DFT results

Formula & System & Functional & Remark & Net spin on all the Hf atoms [electrons] & Net spin on all the La atoms [electrons] & Net spin on all the O atoms [electrons] & Net spin on all the Ta atoms [electrons] \\
\hline
ferroelectric orthorhombic HfO$_{2}$ & Ta$_{\mathrm{Hf}}$–La$_{\mathrm{Hf}}$ center, q = +1, S = 1/2, approximately C1 symmetry & DFT-HSE06 & a lower, rearranged state exists; the electron may be partly the host's own & -0.02 & 0.03 & 0.99 & 0.00 \\